scalar-relativistic ωB97M-V predicts that an isolated neutral Ni–Cd atom pair (lowest electronic state found, classical scattering by the repulsive part of the potential, by centre-of-mass energy) (remark: not checked against measurements) has a MTCS at 100 eV of 4.31 Å², a MTCS at 300 eV of 2.69 Å², a MTCS at 1000 eV of 1.45 Å² and a MTCS at 3000 eV of 0.784 Å².
r2SCAN-D4//ωB97X-D3(BJ) gives dissociative electron attachment to gas-phase HfBr4 yielding HfBr3⁻ + Br (remark: not checked against measurements) a 0 K thermochemical threshold energy of 3.36 eV.
rev-vdW-DF2 gives the reaction Ti(HN(CH3)2)(NH2)(Cp)* → Ti(NH2)(Cp)* + HN(CH3)2* on N/Ti-terminated TiN(100) (remark: this method puts whole depositions too far uphill) a ΔrE for separately adsorbed species of -0.41 eV.
HSE06 ΔSCF on r2SCAN+rVV10 geometries predicts that a surface Mg atom (bonded to 5 O; 2.2 Å below the adsorbate-free surface's top heavy atom) beside intact adsorbed Si2Cl6 on bare MgO (100) substrate (coverage 0.71 per nm²) (remark: its lab check passed, but had no case like this; its calibration, in a metal, may not carry over; a bond of the surface opens) has a Mg 2p3/2 binding energy (referenced to the vacuum level of the adsorbate-free surface, calibrated to one measured line) of 53.63 eV.
r2SCAN predicts that decohesion between adjacent (210) planes in copper (Cu) [Fm-3m] (cut between atomic planes 0.80 Å apart) has a rigid-body separation energy E_sep at a crack opening of 1.4 Å of 2.550 J/m2, a rigid-body separation energy E_sep at a crack opening of 1.9 Å of 3.150 J/m2, a rigid-body separation energy E_sep at a crack opening of 2.6 Å of 3.608 J/m2, a rigid-body separation energy E_sep at a crack opening of 3.6 Å of 3.855 J/m2 and a rigid separation energy in the large-separation limit of 3.939 J/m2.
r2SCAN gives an O atom (bonded to 2 Ga and 1 Zn at 1.84 to 2.06 Å) in a-Ga-Zn-O (cation ratio Ga:Zn = 1:1) (defect-free, quenched sample 2) (remark: such values missed their lab check; a learned potential made the glass) an oxygen-17 quadrupolar coupling C_Q of -3.07 MHz and a quadrupolar asymmetry of 0.55.
scalar-relativistic Hartree-Fock predicts that an isolated neutral Se–I atom pair (lowest electronic state found, relative to the separate atoms) (remark: not checked against measurements) has a V(r = 0.7 Å) of 899.8 eV, a V(r = 0.8 Å) of 549.7 eV, a V(r = 0.9 Å) of 341.2 eV, a V(r = 1 Å) of 219.8 eV, a V(r = 1.1 Å) of 146.3 eV and a V(r = 1.2 Å) of 99.44 eV.
ωB97M-V/C-PCM//B3LYP-D4 gives aqueous-phase scission of the silicon–oxygen bond in Si(OSiH3)2F-OSiH3 (a molecular model for SiO2) by HF (3 further explicit waters, etchant at 1 mol/L, associative path) (remark: this method missed its lab check) a ΔG(separated reactants → reactant complex) at 25 °C of 34.7 kJ mol⁻¹, a relative Gibbs energy of TS1 (Si-F bond forming and H transfer, 25 °C, separated reactants taken as zero) of 52.9 kJ mol⁻¹, a Gibbs free energy of the intermediate (adduct) relative to the separated reactants at 25 °C of 44.5 kJ mol⁻¹, a ΔG(separated reactants → TS2) for Si–O bond cleavage with transfer of hydrogen at 25 °C of 47.2 kJ mol⁻¹ and a relative free energy of the product complex (PC) at 25 °C, with the sum of the isolated reactants set to zero of 35.0 kJ mol⁻¹.
r2SCAN predicts that tungsten at the coincidence-lattice interface between Mo(110) and the Si-terminated (111) face of cubic 3C-SiC (one solute atom per 0.84 nm², matched at 6:5 surface cells, rotated by 19.5°, SiC strained by 2.3% and 0.2%) (remark: not checked against measurements; an idealized interface, with no sites tried inside the SiC) has a surface segregation energy, substitutional solute in bulk Mo to the Mo fracture surface, negative if bound of -0.01 eV.
rev-vdW-DF2//r2SCAN+rVV10 predicts that the reaction O-H* + Ru(EtCp)2 → O-Ru(EtCp)* + EtCpH (Ru(EtCp)2 = bis(ethylcyclopentadienyl)ruthenium) on wurtzite CoO(0001) with 5.7 bridging OH per nm² (a model of native cobalt oxide) (1.40 nm² cell) (remark: r2SCAN+rVV10 missed its lab check on barriers; this method nearly closes the oxide's gap) has a reaction barrier from the adsorbed state of 1.83 eV and a ΔE‡ relative to the separated reactants of 1.04 eV.
r2SCAN gives the (0001) double Shockley stacking fault (6,2) in silicon carbide (SiC) [P6_3mc] (4H polytype, Zhdanov numbers counted towards the Si face, under 2% compressive biaxial strain in the plane) (remark: not checked against measurements) a fault energy per unit area of 20.9 mJ/m².
a collision-limit estimate on CCSD(T)//PBE0-D3(BJ) predicts that the gas-phase reaction SiMe(NMe2)3 → SiMe(NMe2)2 + NMe2 (remark: not checked against measurements) has a log10 k∞ (s⁻¹), upper bound, 200 °C of -24.7, a log10 k∞ (s⁻¹), upper bound, 300 °C of -16.8 and a log10 k∞ (s⁻¹), upper bound, 400 °C of -11.3.
r2SCAN + a Boltzmann size-effect model predicts that β-ZrSi [Cmcm] ((110) top surface, current in that plane and perpendicular to [001], single crystal with fully diffuse surfaces) (remark: not checked against measurements; its bulk resistivity comes from a calculation that missed its lab check) has a resistivity at 295 K for a film thickness of 5 nm of 35.8 μΩ-cm, a resistivity at 295 K for a film thickness of 10 nm of 25.4 μΩ-cm and a resistivity at 295 K for a film thickness of 20 nm of 19.7 μΩ-cm.
harmonic transition-state theory on optB88-vdW//rev-vdW-DF2 predicts that WO2F* → WOF* + O* on W(110) (remark: the same calculation in rev-vdW-DF2 missed its lab check on barriers) has a base-10 logarithm of the forward reaction rate constant in s⁻¹ at 200 °C of 12.0, a base-10 logarithm of the forward reaction rate constant in s⁻¹ at 300 °C of 12.2, a base-10 logarithm of the forward reaction rate constant in s⁻¹ at 400 °C of 12.3 and a log₁₀(k_−1/s⁻¹), reverse step, per site with θ = 1 for each reacting adsorbate, T = 300 °C of 6.1.
ωB97X-D3(BJ) predicts that gaseous ZrCl2(OH)⁻ (singlet, anion of: dichloro(hydroxo)zirconium) has a Hirshfeld partial charge on zirconium of 0.01 e, a net charge on each Cl atom from Hirshfeld population analysis of -0.35 e and a q_Hirshfeld(OH) of -0.30 e.
HSE06 on r2SCAN geometries predicts that an O atom (bonded to 1 Ga and 2 Zn; 3.57 Å from the defect) at an O vacancy holding two H (charge +2; as one H on metal and a hydroxyl; the missing O was bonded to 1 In and 3 Zn; nearest metals Zn at 2.0 Å, Zn at 2.0 Å, In at 2.1 Å, Zn at 2.4 Å and Zn at 3.6 Å) in amorphous In-Ga-Zn-O (In:Ga:Zn = 1:1:2) (remark: such values missed their lab check; a learned potential made the glass) has an oxygen-17 quadrupolar coupling C_Q of 4.88 MHz.
r2SCAN+rVV10 predicts that a slab model of the orthorhombic Pca21 HfO2 (101) surface (free-standing, 8 cation layers) (polar axis c, at -1.5% biaxial strain, with 1 × (OH⁻ added on the positive face and H⁺ added on the negative face) per 35 Å² cell) (remark: the same calculation in HSE06 missed its lab check; sensitive to the arrangement of H; the k-mesh can miss a band edge) has an ionization energy from the bulk VBM at the positive polar surface of 6.39 eV and an ionization energy from the bulk VBM at the negative polar surface of 6.27 eV.
r2SCAN+rVV10 gives the etch step (*Si)2(*SiH)SiF + HF(g) + NH3(g) → (*Si)2SiF2 + *SiH2 + NH3(g) (HF breaking the Si-Si dimer bond, with NH3 as the proton's relay) on Si(100)-(2×1), with one H on each dimer atom (1.18 nm² cell) (remark: this method missed its lab check on barriers; a higher saddle may lie on the way; the saddle covers only a later part of the step) an energy barrier from the adsorbed state of 0.44 eV and a saddle-point energy relative to the separated reactants of -0.58 eV.
optB88-vdW//rev-vdW-DF2 predicts that Ti adatom overlayer on Si-terminated TiSi2(111) (C54 phase) (1.36 nm² cell) (remark: not checked against measurements; the surface itself rearranges; at best metastable in rev-vdW-DF2; lies above a mixture of thinner and denser layers in rev-vdW-DF2; may be far too high, as forms that rebuild the surface were set aside) has an adsorbate formation energy averaged over the layer, 8.8 nm⁻², taking Ti(s) as the zero of energy for Ti of -0.05 eV.
r2SCAN+rVV10 gives wurtzite AlN with Zn on 12.5% of the cation sites and compensating vacancies on 4.17% of the N sites (stress-free, one quasi-random Al42Zn6N46 cell) (remark: this method missed its lab check) an electromechanical coupling coefficient k_t² of 7.0 %.
r2SCAN with spin–orbit coupling gives L21 SnCuRh2 (remark: not checked against measurements) a ρλ at constant λ of 13.6 ×10⁻¹⁶ Ω m².
r2SCAN+rVV10//rev-vdW-DF2 predicts that Co(tmeda)Cl2 + Al(CH3)2 → Co(tmeda)Cl + Al(CH3)2Cl with each species adsorbed on Al/Co-terminated CoAl(110) (tmeda: tetramethylethylenediamine) (remark: the same calculation in rev-vdW-DF2 missed its lab check; the energy of spin polarization is rev-vdW-DF2's; may be too high, as its change with spin is borrowed; only an estimate, as no saddle converged; the slab's lower magnetic state isn't used; the top lies below the separated reactants or products) has an activation energy relative to the separately adsorbed reactants of -0.02 eV.
r2SCAN gives silver diffusion by exchange with a vacancy in scandium trialuminide (Al3Sc) [Pm-3m] (on Al's site, paired with a vacancy of Al) a q_Bader(Ag) at the transition state of -1.27 e, an Ag magnetic moment at the saddle point of 0.0 μ_B, a relaxation volume at the saddle point of 4.9 Å3, a shortest Ag–Al separation in the transition-state geometry of 2.82 Å and a shortest Ag–Sc separation in the transition-state geometry of 2.93 Å.
a collision-limit estimate on r2SCAN-D4//PBE0-D3(BJ) predicts that the gas-phase reaction Ge(NHtBu)4 → Ge(NHtBu)3 + NHtBu (remark: not checked against measurements) has a log10 k∞ (s⁻¹), upper bound, 200 °C of -9.7, a log10 k∞ (s⁻¹), upper bound, 300 °C of -4.4 and a log10 k∞ (s⁻¹), upper bound, 400 °C of -0.7.